When antiperovskite Ca₃SnO (space group Pm-3m, #221) (under biaxial strain of +0.75% in the (001) plane) is calculated with DFT (PBEsol), the frequency of the lowest Γ-point optical mode (negative values denote imaginary frequencies) is 113.3 cm-1.
We ran PET-OMat-S (machine-learned potential) on HfVN2 (space group P-6m2) (+2.4% biaxial strain in the (0001) plane) and found that its frequency of the lowest Γ-point optical mode (negative values denote imaginary frequencies) is 147.5 cm-1.
We ran DFT (PBEsol) on a free-standing 2D crystal of GeSnS₂Se₂ (strained -2.4% along both in-plane axes) and found that its frequency of the lowest Γ-point optical mode (negative values denote imaginary frequencies) is 77.02 cm-1.
We ran GFN1-xTB (tight binding) on rutile TiO2 (space group P42/mnm) (+1.5% biaxial strain in the (001) plane) and found that its frequency of the lowest Γ-point optical mode (negative values denote imaginary frequencies) is -172.7 cm-1.
When TiCrC2 (space group P4/mmm) is calculated with DFT-LDA (remark: not the ground state; doubtful), the frequency of the lowest Γ-point optical mode (negative values denote imaginary frequencies) is 253.1 cm-1.
When ScGaAl₂N₄ (space group P-42m, #111) is calculated with DFT (PBEsol), the frequency of the lowest Γ-point optical mode (negative values denote imaginary frequencies) is 206.7 cm-1 and the average high-frequency dielectric constant is 5.706.
When Cd₅S₂Se₂Te (space group I-4m2, #119) (ε = -4.5% along [001], all other strain components zero) is calculated with DFT (PBEsol), the frequency of the lowest Γ-point optical mode (negative values denote imaginary frequencies) is 23.28 cm-1.
When CaF2-type cobalt disilicide (under 3 GPa pressure) is calculated with PET-OMat-S (machine-learned potential), the frequency of the lowest Γ-point optical mode (negative values denote imaginary frequencies) is 327.3 cm-1.
When Pd2Ag7Cu3Sn4 (space group Pm) is calculated with PET-OMat-S (machine-learned potential), the frequency of the lowest Γ-point optical mode (negative values denote imaginary frequencies) is 31.05 cm-1.
We ran DFT (r2SCAN) on CdZnS₂ (space group P-4m2, #115) and found that its frequency of the lowest Γ-point optical mode (negative values denote imaginary frequencies) is 71.30 cm-1.
We ran SevenNet-l3i5+D3(BJ) (machine-learned potential) on lithium metagallate (space group P4/mmm, #123) (uniaxial strain ε = -1.6% along [001]) and found that its frequency of the lowest Γ-point optical mode (negative values denote imaginary frequencies) is 54.60 cm-1.
When Li4ZrS3O (space group Cmc21) is calculated with SevenNet-l3i5 (machine-learned potential), the frequency of the lowest Γ-point optical mode (negative values denote imaginary frequencies) is 71.37 cm-1.
When indium mononitride (uniaxial strain ε = +1.5% along [1-100]) is calculated with PET-OMat-S (machine-learned potential), the frequency of the lowest Γ-point optical mode (negative values denote imaginary frequencies) is 88.01 cm-1.
When SrAu₂ (space group P6/mmm, #191) (under biaxial strain of -1% in the (0001) plane) is calculated with DFT (PBE), the frequency of the lowest Γ-point optical mode (negative values denote imaginary frequencies) is 44.81 cm-1.
When GeSi₃ (space group Fmm2, #42) (uniaxial strain ε = -1.5% along [001]) is calculated with DFT (PBEsol), the frequency of the lowest Γ-point optical mode (negative values denote imaginary frequencies) is 111.5 cm-1.
When rock-salt TiC (space group Fm-3m) (+2% uniaxial strain along [001]) is calculated with DFT (r2SCAN), the frequency of the lowest Γ-point optical mode (negative values denote imaginary frequencies) is 461.7 cm-1.